r2SCAN + spin-orbit coupling run on ReCoB (Pnma) (remark: not checked against measurements; the lattice has imaginary phonons at 295 K in one or more functionals) finished: Fermi surface area (both spin channels included) = 19.3 Å⁻², average Fermi velocity = 2.06 ×10⁵ m/s, density of states at the Fermi level = 0.631 states/(eV atom)
LAK run on Ni2AuSn4 (R-3m) (remark: not checked against measurements) finished: Fermi surface area (both spin channels included) = 21.6 Å⁻², average Fermi velocity = 9.53 ×10⁵ m/s, density of states at the Fermi level = 0.308 states/(eV atom)
PBEsol run on D1a WNi4 (remark: not checked against measurements) finished: Fermi surface area (both spin channels included) = 25.8 Å⁻², average Fermi velocity = 2.55 ×10⁵ m/s, density of states at the Fermi level = 0.955 states/(eV atom)